Within GLLB-SC, B6P4SbAs (C222) is found to have an electron band mass of 0.34 m0.

A sheet of BiSb3Te6 (Cm) (2 layers) was studied in PBE+D3, where its electron band mass equals 0.09 m0.

Within DFT (PBE), In3AlGa4N8 (R-3m) is found to have an electron band mass of 0.30 m0.

Within PW91, Zr4YLa3O14 (R-3m) is found to have an electron band mass of 0.88 m0.

α-Si3N4 (P31c) was studied in DFT-LDA, where its electron band mass equals 0.70 m0. As measured, Si3N4 (amorphous) has an electron mass of 0.5 m_e (film, approximate value).

Within RPBE, In2GaSc3N6 (Pm) is found to have an electron band mass of 0.29 m0.

Within r2SCAN+D3(BJ), Hf3TiS8 (P2/m) (remark: doubtful) is found to have an electron band mass of 0.71 m0.

Within DFT (PBE), TaScO4 (Cmc21) (remark: doubtful) is found to have an electron band mass of 2.16 m0.

Within r2SCAN+D3(BJ)-ATM, AlI3O9 (P63) is found to have an electron band mass of 0.80 m0.

Cu2AuAgLa4Se8 (P2) was studied in DFT (PBEsol), where its electron band mass equals 0.38 m0.

NbScO4 (I-4m2) was studied in MS2 (remark: doubtful), where its electron band mass equals 0.49 m0.

Within rVV10, a sheet of SnBiSbTe4 (R3m) (2 layers) is found to have an electron band mass of 0.10 m0.